First-principles data

crystal & space group & system & method & remark & result & experiment \\
\hline
cubic SrTiO3 & Pm-3m & +1.12% shear strain between [110] and [001] & r²SCAN+D3(BJ)-ATM & - & elastic strain energy 0.575 meV per atom; shear stress 1.382 GPa & - \\
K3NbS4 & I-43m & - & DFT-PBEsol & - & lowest Γ-point phonon frequency excluding acoustic modes (imaginary reported as negative) 53.77 1/cm; ε_∞ (isotropic average) 4.114; long-wavelength refractive index n_∞ averaged over polarisation directions 2.028; birefringence n_∥ − n_⊥ relative to the optic axis 0.000 & - \\
In2GeTe & #122 & - & DFT (r2SCAN) & - & volume per atom 32.7 Å^3/atom & - \\
ordered KNaSe0.5Te0.5 & #99 & - & LAK & - & formation enthalpy -1.21 eV/atom & - \\
PNO & #9 & ε_biax = +3% in the (001) plane & DFT (LDA) & - & elastic strain energy 4.501 meV per atom; average in-plane stress (σ_xx + σ_yy)/2 (tensile > 0) 2.023 GPa & - \\
ordered Cd0.5Zn0.5Se0.5Te0.5 & #25 & ε_biax = +3% in the (001) plane & SOGGA & - & elastic strain energy 7.470 meV per atom; average in-plane stress (σ_xx + σ_yy)/2 (tensile > 0) 1.463 GPa & - \\
ferroelectric NaNO2 & - & - & DFT (r2SCAN) & - & formation enthalpy -0.96 eV/atom & formation enthalpy -358.7 kJ/mol (298 K) \\
MoO3 & Pbcm & - & hybrid DFT (HSE06) & - & calculated band-gap energy 2.62 eV & MoO3 (Pnma): optical gap 3.05 eV (direct edge, optical spectra) \\
Rb2AuI & #63 & - & WC & - & volume per atom 41.3 Å^3/atom & - \\
VFe4AlSi2 & #166 & ε_biax = -2.25% in the (10-10) plane & SevenNet-l3i5 (machine-learned potential) & - & elastic strain energy 12.64 meV per atom; average in-plane stress (σ_xx + σ_yy)/2 (tensile > 0) -8.255 GPa & - \\
AlPS2TeSe & P1 & 1 + 1 superlattice & DFT (r2SCAN) & - & volume per atom 27.0 Å^3/atom & - \\
In5As3SO2 & #25 & - & DFT (r2SCAN) & - & calculated density 4.958 g/cm^3; average nearest-neighbor distance 2.321 Å; a-axis lattice constant 3.967 Å; cell length b 12.54 Å; unit-cell parameter c 5.810 Å; mean separation ⟨d⟩ between sulfur and its 2 closest neighbors 2.394 Å & - \\
Cu2GaBiO6 & R3 & - & hybrid DFT (HSE06) & - & volume per atom 10.8 Å^3/atom & - \\
ScSbSe & #139 & - & DFT-PBEsol & - & Voigt–Reuss–Hill shear modulus 37.08 GPa; Hill Young's modulus E_H 95.86 GPa; C11 136.6 GPa; C12 84.24 GPa; C13 25.97 GPa; C33 151.8 GPa & - \\
AlSnTe3 & #162 & - & DFT (LDA) & - & volume per atom 30.5 Å^3/atom & - \\
NaLiHgSiSe4 & I-4 & - & DFT (r2SCAN) & - & effective mass of electrons 0.19 m₀ & - \\
ordered Hf2Ge0.5Si0.5 & #97 & - & DFT-PBEsol & - & average DOS within approximately ±0.2 eV of the Fermi level 0.412 states/eV per atom; Voigt–Reuss–Hill shear modulus 99.88 GPa; Hill Young's modulus E_H 243.9 GPa; C11 258.5 GPa; C12 88.59 GPa; C13 87.70 GPa & - \\
kesterite Ag2ZnSiS4 & - & - & HSE06+BSE & - & 589 nm refractive index with excitonic contributions included 2.659 & - \\
Sr2TaNbO7 & #8 & - & DFT (r2SCAN) & - & lowest Γ-point phonon frequency excluding acoustic modes (imaginary reported as negative) 80.22 1/cm; ε_∞ (isotropic average) 3.156; long-wavelength refractive index n_∞ averaged over polarisation directions 1.776 & - \\
ScInTe2 & #194 & - & hybrid DFT (HSE06) & - & lowest Γ-point phonon frequency excluding acoustic modes (imaginary reported as negative) 34.07 1/cm & - \\
YSc2InN4 & #139 & - & PET-OMAD-S (machine-learned potential) & without LO-TO splitting & highest optical phonon frequency at Γ 546 1/cm & - \\
TaAu2Cu & #123 & - & DFT-PBEsol & without LO-TO splitting & highest optical phonon frequency at Γ 194 1/cm & - \\
Mg2ZnO3 & #139 & - & HSEsol & - & calculated band-gap energy 4.18 eV & - \\
FeBi2 & #140 & - & hybrid DFT (HSE06) & doubtful & incompressibility 57 GPa & - \\
RbBaBO3 & #12 & - & DFT-PBEsol & - & formation enthalpy -2.47 eV/atom & - \\
Pb2TeCl2 & R-3m & - & DD-RSH-CAM & - & calculated direct band gap 2.651 eV & - \\
ordered Mg0.25Hg0.25Zn0.5S & #160 & - & DFT-PBEsol & - & effective mass of electrons 0.14 m₀ & - \\
Ti4SnC2Se & P-6m2 & - & DFT-PBEsol & - & C33 301.0 GPa; C44 121.6 GPa; ν_VRH 0.216; polycrystalline longitudinal elastic wave velocity v_l 7.001 km/s; speed of sound (shear waves, polycrystal) 4.214 km/s; elastic-constant Debye temperature T_D 578.3 K & - \\
Ge3Si2C & #119 & ε_biax = -0.5% in the (001) plane & MVS & - & average DOS within approximately ±0.2 eV of the Fermi level 0.015 states/eV per atom & - \\
NdRh2Pt3 & #65 & - & hybrid DFT (HSE06) & - & spin polarisation of the electronic states near the Fermi level 1.58 %; max. atomic spin moment m_s 3.027 Bohr magnetons & - \\
NaRa2O6Br & #225 & (001)-plane biaxial strain: -1.5%, cell clamped out of plane & DFT-PBEsol & - & elastic strain energy 4.196 meV per atom; average in-plane stress (σ_xx + σ_yy)/2 (tensile > 0) -3.255 GPa & - \\
InTaO4 & #88 & - & MACE-MPA-0+D3(BJ) (machine-learned potential) & - & lowest Γ-point phonon frequency excluding acoustic modes (imaginary reported as negative) -43.80 1/cm & - \\